At the MACE-MPA-0 (machine-learned potential) level, SnGeSi$_{2}$O$_{8}$ (P3m1, no. 156) (remark: without LO-TO splitting) shows a top zone-centre optical mode of 1121 1/cm. According to DFT (LDA), CaMg$_{3}$O$_{8}$ (R$\bar{3}$, no. 148) has an average volume per atom of 9.8 Å3/atom. At the DFT-r2SCAN level, Zr$_{2}$Ti$_{2}$CN$_{3}$ (R3m, no. 160) shows an average volume per atom of 11.0 Å3/atom. At the DFT-PBEsol level, Fe$_{2}$Pt$_{2}$PdNi (Cm, no. 8) (+3.6% uniaxial strain along [100]) shows a density of states within about 0.2 eV of the Fermi energy of 0.866 states/eV per atom, an electron spin polarization in an energy window around E$_{F}$ of -49.71 % and a highest spin moment of any atom of 2.959 Bohr magnetons.